Simulation summary

missing O atom with F added, near the boundary of amorphous La2O3 on amorphous SiO2, 2.4 Å into the amorphous La2O3 from interface 1 by DFT (r2SCAN) (remark: one site in one model; the glass itself may hold the carrier; a lower electronic state wasn't relaxed; includes a wider rearrangement of the stack; the same calculation in HSE06 missed its lab check) → transition level above valence band of amorphous La2O3 (0/-1) 3.56 eV
a-La2O3/a-HfO2 interface with a nearby oxygen vacancy, 2.3 Å into the amorphous HfO2 from interface 1, at a site bonded to 3 Hf by TASK (remark: one site in one model; the same calculation in HSE06 missed its lab check) → transition level above valence band of amorphous La2O3 (+1/0) 3.13 eV